DFT results

RPBE//rev-vdW-DF2 run on CH3Br/Mo(110) adsorption system (remark: the same calculation in rev-vdW-DF2 missed its lab check) finished: adsorption energy, with more negative values meaning stronger binding = -0.24 eV, reaction energy to form it from the gases CH4, HBr and H2 = 0.60 eV
rev-vdW-DF2//r²SCAN+rVV10 run on NF3 adsorbed on hydroxylated bixbyite Y2O3(111), with 3.1 bridging OH per nm², coverage 0.52 per nm², reacted: split into NO (with O from the surface, on O and Y) and 3 × F (on Y), 3 F-N bonds opened (remark: not checked against measurements; other products may be lower) finished: reactive chemisorption energy, gas-phase reference (negative = exothermic) = -6.28 eV
r²SCAN+rVV10 run on initially bare Al(100), after adsorbing 6.3 F per nm², 1.27 nm² cell (remark: a rebuilt layer, which a real surface needn't reach) finished: n_bb,broken per simulation cell = 15
scalar-relativistic LDA run on an isolated pair of neutral P and Re atoms, lowest electronic state found, relative to the separate atoms (remark: not checked against measurements) finished: interatomic potential at 0.25 Å = 10408.2 eV, interatomic potential at 0.3 Å = 6630.4 eV, interatomic potential at 0.35 Å = 4437.9 eV, interatomic potential at 0.4 Å = 3079.9 eV, interatomic potential at 0.45 Å = 2179.4 eV, interatomic potential at 0.5 Å = 1565.8 eV
transition-state theory on r²SCAN+rVV10 run on clean TiN(100), reaction BuPO3H2 → O2P(OH)Bu* + H* (by O-H scission, with the H going to the surface's N; BuPO3H2 = butylphosphonic acid), in-plane cell area 1.16 nm², pressure of the gas 10 Pa (remark: this method missed its lab check on sticking probabilities; no saddle was found; the adsorbed molecule has all but reacted) finished: log10(r_fwd / s⁻¹) per site at 250 °C, reverse reaction neglected = 4.3
r²SCAN+rVV10 run on Pt(MeCp)Me3 adsorbed on hydroxylated wurtzite ZnO(10-10), with 3.0 terminal OH, 3.0 bridging OH and 3.0 H2O per nm², adsorbed as the whole molecule, 0.75 per square nanometre finished: distortion energy of the surface on adsorption = 0.02 eV, adsorbate deformation energy = 0.01 eV, ΔE_int of the deformed adsorbate and slab = -0.76 eV, E_ads,nl (nonlocal dispersion part of the adsorption energy) = -0.47 eV
DD-PBE0 run on hydrogen interstitial (H_i) in a-In-Ga-Zn-O with In:Ga:Zn = 3:1:1 (remark: a learned potential made the glass; not checked against measurements) finished: (+1/-1) transition level standard deviation over samples (most stable site per charge, only hydride configurations in the -1 state) = 0.10 eV
r²SCAN + a Boltzmann size-effect model run on AlB2-type niobium diboride in #191, single-crystalline, (0001) top surface, in-plane current with I ⟂ [11-20], specularity parameter p = 0 at all surfaces (remark: not checked against measurements; its bulk resistivity comes from a calculation that missed its lab check) finished: film resistivity ρ at t = 5 nm, T = 295 K = 15.8 μΩ-cm, film resistivity ρ at t = 10 nm, T = 295 K = 12.9 μΩ-cm, film resistivity ρ at t = 20 nm, T = 295 K = 11.3 μΩ-cm
DFT-PBEsol run on perovskite modification of KNbO3, epitaxial (001) film, in-plane biaxial strain of -1%, monoclinic Cm, pseudocubic a ≤ b (remark: the same calculation in PBEsol on the r2SCAN+rVV10 structure missed its lab check; functionals give different space groups) finished: ε_∞ along a = 5.88, ε_∞ (E ∥ b) = 5.88, electronic (ion-clamped) permittivity along c = 5.07
r²SCAN+rVV10 run on Hf0.5Zr0.5O2:Gd (Pca2₁, 6.25% cation-site substitution, 1.56% of O sites vacant for charge balance), -2% biaxial strain relative to the polar phase's (111) plane, lowest-energy orientation for this phase, one Hf15Zr15Gd2O63 SQS cell finished: average QTAIM atomic charge of Gd = 2.19 e, average QTAIM atomic charge of Hf = 2.72 e, average QTAIM atomic charge of Zr = 2.68 e, average QTAIM atomic charge of O = -1.36 e
r²SCAN+rVV10 run on Cu2O(100) with a bridging OH density of 5.6 nm⁻², as a model of the native oxide on Cu, reaction C6H11O* + H2 → C6H12O + H* at a full inhibitor layer of 3-hexyne (bound by hexyne + H* → C6H11*; 2.8 per nm²), in-plane cell area 1.43 nm² (remark: this method missed its lab check on layers' densities and losses; an unconfirmed saddle) finished: ΔE‡ (from the adsorbed state) = 1.01 eV, ΔE_TS (vs. separated reactants) = 0.96 eV
r²SCAN ΔSCF on r²SCAN+rVV10 geometries run on hydroxylated α-Al2O3(0001) termination with 15.3 μ-OH/nm², P atom (in F4P; bonded to 4 F, and to O of the surface) of reacted PF5 (split into F4HOP (with OH from the slab, with no bond to the surface) and F (on Al)), surface coverage 0.73 nm⁻² (remark: not checked against measurements; other products may be lower) finished: ΔBE(P 2p3/2) vs. gas-phase PF5 (reference P bonded to 5 F) = -3.22 eV, initial-state component of the P 2p3/2 binding energy shift with respect to P coordinated by 5 F atoms in gaseous PF5 = -2.06 eV, final-state term of ΔBE(P 2p3/2) vs. gas-phase PF5 (reference P bonded to 5 F) = -1.16 eV
HSE06 on r²SCAN geometries run on melt-quenched amorphous InGaZnO4 (quench rate 3 K/ps), O atom (bonded to 2 In and 1 Ga; 3.13 Å from the defect) at an O vacancy (charge +2; the missing O was bonded to 1 In, 1 Ga and 1 Zn; nearest metals Zn at 2.2 Å, Ga at 2.5 Å, In at 2.7 Å, Ga at 3.2 Å and In at 3.4 Å) (remark: such values missed their lab check; a learned potential made the glass) finished: ¹⁷O C_Q = 5.43 MHz
RPBE//rev-vdW-DF2 run on dissociation of adsorbed SiClCH3 into adsorbed CH3 and SiCl on the Si-terminated NiSi2(111) surface finished: activation energy from the adsorbed reactant = 1.35 eV
ωB97M-V//ωB97X-D3(BJ) run on dissociative electron attachment to gas-phase SiFClBr2 yielding Br⁻ and SiFClBr (remark: not checked against measurements) finished: E_th (thermochemical, 0 K) = 0.74 eV
r²SCAN+rVV10 run on Si(001)-2×1 with all other surface sites capped by H, band of the Si-H stretch of SiH bonded to Cl and two Si (one mode per cell) at the reacting site before the step Cl* + H* → HCl(g) (with both atoms from the first of two neighbouring top atoms that aren't dimerised (SiH-Cl and GeH-H); each site atom also has an outer H), 2.4 nm² per periodic cell (remark: not checked against measurements; this method's intensities are noisy on Si and Ge, and weak ones by twofold or more) finished: infrared intensity per cell for polarization perpendicular to the surface = 0.0 km/mol